According to HISS, Ca on Hf's site next to a vacancy of O in monoclinic HfO2 (P21/c) (on the O site with 3 Hf neighbours at a mean 2.08 Å, net spin 0 μB at charge +2 and 1 μB at charge +1, in a metastable form at charge +1) (remark: one charge is never the lowest (negative U); such values missed their lab check) has a FWHM at 0 K of the luminescence from electron capture by a centre of charge +2 of 0.50 eV.

At the DD-r²SCAN level, the arsenic–chlorine complex (As_Si–Cl_C) in 4H-SiC (Si at the h site, C at the k site, total moment 0 μB for q = +2 and 1 μB for q = +1, metastable geometry for q = +1) (remark: such values missed their lab check) shows a FWHM at 0 K of the luminescence from electron capture by a centre of charge +2 of 0.27 eV and an emission FWHM at 0 K for hole capture in charge state +1 of 0.47 eV.

At the DD-r²SCAN level, a vacancy of Al in theta-Al2O3 (C2/m) (on the Al site with 4 O neighbours at a mean 1.77 Å, net spin 3 μB at charge +2 and 2 μB at charge +1) (remark: the same atoms are lower as another defect; the spin is unsure; such values missed their lab check) shows a FWHM at 0 K of the luminescence from electron capture by a centre of charge +2 of 0.85 eV.

According to HSE06, an arsenic atom occupying an oxygen lattice site (As_O) in monoclinic ZrO₂ (P2₁/c) (O site with Zr coordination number 3 and average bond distance 2.09 Å, supercell moment 1 μB for charge +2, 0 μB for charge +1) (remark: it has rearranged away from the named sites; one charge is never the lowest (negative U); the host also self-traps holes; such values missed their lab check) has an emission FWHM at 0 K for hole capture in charge state +1 of 0.42 eV.